Computed values

Formula  Symmetry  Theory  Electron effective mass [m₀]
tetragonal MgBeSn2As4  I-4, #82  r²SCAN+rVV10  0.20
rhombohedral Na6SeO6  R-3, #148  r2SCAN  0.43
monoclinic BSeF  Pm, #6  r²SCAN+rVV10  0.45
monoclinic Ag2CuMgF6  P2_1/c, #14  r2SCAN  15.00
monoclinic SrY2Si2S8  Cc, #9  r2SCAN  4.40
MnSnS4  P2/m  r²SCAN+rVV10  0.72
orthorhombic Fr2LiAsO4  Cmc2_1, #36  r2SCAN  0.36
orthorhombic LaGaOS2  Pbcm, #57  r2SCAN  0.96
monoclinic Sr4N2BrCl  P2/m, #10  r2SCAN  0.58
orthorhombic ZrCl4  Pca2_1, #29  r²SCAN+rVV10  4.90
monoclinic CuGaW2O8  C2/c, #15  r2SCAN  2.00
triclinic Cu2Fe3Nb(PO4)6  P1, #1  r²SCAN+U  40.00